r2SCAN+rVV10 gives a free-standing (011) slab of polar orthorhombic (Pca21) HfO2 with 8 cation layers (polar c axis, 1 O²⁻ moved from the negative face to the positive face per 1×2 surface supercell of 74 Å²) (remark: not checked against measurements) a mean bond length in cation layer 1 (counted from the polarization's positive face) of 2.069 Å, a mean bond length in cation layer 2 (counted from the polarization's positive face) of 2.144 Å, a mean bond length in cation layer 3 (counted from the polarization's positive face) of 2.143 Å, a mean bond length in cation layer 4 (counted from the polarization's positive face) of 2.136 Å, a mean bond length in cation layer 5 (counted from the polarization's positive face) of 2.130 Å and a mean bond length in cation layer 6 (counted from the polarization's positive face) of 2.127 Å.

r2SCAN+rVV10 gives a free-standing (011) slab of polar orthorhombic (Pca21) ZrO2 with 16 cation layers (polar along c, both faces bare and identified by their as-cleaved polarity) (remark: not checked against measurements; the film left that phase as it relaxed, and what it became depends on the search) a mean bond length in cation layer 1 (counted from the polarization's positive face) of 2.118 Å, a mean bond length in cation layer 2 (counted from the polarization's positive face) of 2.145 Å, a mean bond length in cation layer 3 (counted from the polarization's positive face) of 2.123 Å, a mean bond length in cation layer 4 (counted from the polarization's positive face) of 2.135 Å, a mean bond length in cation layer 5 (counted from the polarization's positive face) of 2.127 Å and a mean bond length in cation layer 6 (counted from the polarization's positive face) of 2.133 Å.

r2SCAN+rVV10 predicts that a free-standing (100) film of 6 cation layers cut from non-polar orthorhombic (Pbcn) Hf0.5Zr0.5O2 (indexed on a 4.9 × 5.7 × 5.2 Å cell, Hf and Zr in alternate planes, in-plane lattice relaxed, with areas as cut, bare) (remark: not checked against measurements) has a mean bond length in cation layer 1 (counted from the surface, mean of both faces) of 2.015 Å, a mean bond length in cation layer 2 (counted from the surface, mean of both faces) of 2.095 Å and a mean bond length in cation layer 3 (counted from the surface, mean of both faces) of 2.098 Å.